Calculated properties

compound  symmetry  theory  result
CeB2C  R-3m, rhombohedral  DFT (PBE)  bulk modulus B 160 GPa
BaV2F6  P63/mmc, hexagonal  r2SCAN+U  largest atom-resolved magnetic moment 2.19 Bohr magnetons; magnetization 0.00 T; energy gain of the FM state over the most stable alternative spin configuration -67.8 meV per magnetic atom
WReB2  I41md, tetragonal  DFT (r2SCAN)  formation energy -0.21 eV per atom
Tl2Hg3S4  Ibam, orthorhombic  r2SCAN+rVV10  crystal density 8.16 g/cc; cohesive energy 2.42 eV per atom